Within DFT (PBEsol), the (111) surface of Cu3Au-type MnZn3 (6.6 Å thick layer) (remark: not the ground state; doubtful) is found to have a spin polarization around the Fermi energy of -29.99 %.
Within DFT (PBEsol), the (111) surface of L12 FeNi3 (4.0 Å thick layer) is found to have a spin polarization around the Fermi energy of -76.23 % and a maximum local spin moment of 2.823 μ_B.
Within DFT (PBE), the (100) surface of GdRuPdSi2 (I-4m2, tetragonal) (8.2 Å thick layer) is found to have a spin polarization around the Fermi energy of -4.54 % and a maximum local spin moment of 6.947 μ_B.
inverse Heusler Mn2RuSi was studied in vdW-DF (remark: doubtful: the average over energy may be far from the value at the Fermi level itself, and can even change the other way), where its spin polarization around the Fermi energy equals 76.11 %.
LaCo3NiZn (P-6m2) was studied in DFT (PBEsol), where its spin polarization around the Fermi energy equals -57.85 %, its maximum local spin moment equals 1.326 μ_B and its ΔH_mix relative to LaNi4Zn (P-6m2) and LaCo4Zn (P-6m2) equals 16.58 meV per atom.
Within DFT (PBEsol), the (110) surface of B2 FeRh (8.4 Å thick layer) is found to have a spin polarization around the Fermi energy of -54.11 % and a maximum local spin moment of 3.217 μ_B.
Within PBE+D3(BJ), a 2D sheet of HfZr2VSe8 (C2/m, monoclinic) (1L nanosheet) is found to have a spin polarization around the Fermi energy of 81.60 %.
Within DFT (PBE), a Ni-for-Cu substitution (Ni_Cu) in Li3Cu2O4 (C2/m, monoclinic) (16.7% Ni doping) (remark: doubtful) is found to have a spin polarization around the Fermi energy of 19.77 % and a total magnetization of the cell of 2.225 μ_B.
Within DFT (PBEsol), the (010) surface of RhCo (Amm2) (3.7 Å film) is found to have a spin polarization around the Fermi energy of -29.41 % and a maximum local spin moment of 1.940 μ_B.
Within PW91, the (110) surface of B2 HfCo (11.2 Å thick layer) (remark: doubtful) is found to have a spin polarization around the Fermi energy of 13.82 %.
The (11-20) surface of CrPtTe2 (P-3m1, trigonal) (4.2 Å thick layer) was studied in DFT (PBEsol) (remark: doubtful), where its spin polarization around the Fermi energy equals 17.39 %.
Within DFT (PBEsol), the (110) surface of MoFePt2 (P4/mmm, tetragonal) (7.7 Å thick layer) (remark: doubtful) is found to have a spin polarization around the Fermi energy of -15.59 %.